DFT results

When ScTl5O4 (P21/m, #11) is calculated with r²SCAN+rVV10, the theoretical VBM–CBM gap is 1.19 eV.